Compound, Space group, Case, Method, Remark, Vacuum work function [eV], lab value
tetragonal Sn₃RuSr (100), I4mm, 4.8 Å thick film, DFT (r2SCAN), -, 3.9, -
rhombohedral AlGaFe₃ (101̄1), R3̄m, 12.5 Å thick film, DFT (r2SCAN), doubtful, 4.4, -
rhombohedral AlPt₂Ba₂ (112̄0), R3̄m, 8.7 Å thick film, HISS, -, 2.4, -
Au3Sn2Ge2, C2/m, "(110) surface, 11.3 Å film", DFT (r2SCAN), -, 4.5, -
RuPt, P-6m2, "(11-20) surface, 5.5 Å film", rMS-RPBEl, -, 4.7, -
tetragonal Zn₅Hf₄Sc (110), P4/mmm, 9.2 Å thick film, DFT-PBEsol, -, 4.2, -
trigonal InGeGaTe₃ (112̄0), P3m1, 8.4 Å thick film, hybrid DFT (HSE06), doubtful: this k-mesh is coarse for a metal, 4.5, -
cubic ZnPdRhMg (110), F4̄3m, 4.3 Å thick film, vdW-DF-C09, -, 4.1, -
monoclinic Al₃Cu₄Ir₃ (100), P2/m, 16.9 Å thick film, r2SCAN+SOC, -, 4.6, -
monoclinic NiFeB₂ (010), P2₁/m, 4.5 Å thick film, DFT-PBEsol, -, 5.1, -
Sc3RuPt2, P4/mmm, "(110) surface, 7.0 Å film", HSEsol, -, 4.0, -
tetragonal Al₂ScLa (110), P4/mmm, 5.0 Å thick film, DFT (r2SCAN), -, 2.9, -
cubic SnNb₂Ti (110), F4̄3m, 9.3 Å thick film, DFT (r2SCAN), -, 4.3, -
Ti2Cu3Al, P63/mmc, "(10-10) surface, 8.5 Å film", DFT-PBEsol, -, 4.0, -
Co₂Fe₂Ge, -, "thin film exposing the (0001) face, about 12 Å thick, orientation given in the ordered crystal's axes, with nickel in place of the outermost iron", DFT (LDA), -, 4.7, -
tetragonal RhWV₂ (110), P4/mmm, 4.3 Å thick film, vdW-DF2, -, 4.8, -
orthorhombic IrFe₅ (010), Cmmm, 4.3 Å thick film, DFT (r2SCAN), -, 3.5, -
trigonal Zn₂AgAu₂Sr (112̄0), P3̄m1, 4.5 Å thick film, DFT (LDA), doubtful, 3.7, -
RuO2, C2/m, "(001) surface, 10.8 Å film", hybrid DFT (HSE06), -, 5.8, RuO2 (P42/mnm): work function 5.1 eV
Nb4N5, I4/m, "(100) surface, 6.8 Å film", HISS+SOC, -, 2.8, -
Ni₈Pt₂Fe, -, "thin film exposing the (100) face, about 12 Å thick, orientation given in the ordered crystal's axes, with manganese in place of the outermost platinum", AM05, -, 3.5, -
Ru6Al5P, Immm, "(001) surface, 12.5 Å film", DFT (r2SCAN), -, 4.7, -
Ba3Au3Ag2, Cmcm, "(110) surface, 8.8 Å film", HSE03, -, 2.4, -
tetragonal Al₃CuAg₃ (110), I4mm, 8.4 Å thick film, r2SCAN+rVV10, "doubtful: the k-mesh, or the interpolation on it, may be too coarse", 4.5, -
orthorhombic VTi₂Si₃ (010), Amm2, 7.5 Å thick film, DFT (r2SCAN), -, 4.5, -
tetragonal AlY₈ (110), I4/mmm, 14.8 Å thick film, rMS-RPBEl, -, 2.9, -
PtTaS₂Se₂, -, "Cl substitutional on Se (next to 2 Pt and 1 Ta) in a sheet, Cl doping level: 12.5%", hybrid DFT (HSE06), -, 5.1, -
Hf2Zr3C5, C2/m, "(100) surface, 19.0 Å film", DFT (r2SCAN), -, 3.6, -
monoclinic NiRhY₄ (001), C2/c, 7.6 Å thick film, hybrid DFT (HSE06), -, 3.2, -
tetragonal AlRu₂Ti (110), P4/mmm, 4.3 Å thick film, DFT (r2SCAN), -, 4.5, -
A15 Fe, Pm-3n, "(001) surface, 9.4 Å film", hybrid DFT (HSE06), -, 3.6, "Fe (bcc, Im-3m): work function 4.68 eV (single crystal, (001) face)"
tetragonal IrMgGe (001), P4/nmm, 12.3 Å thick film, HSE03, -, 3.3, -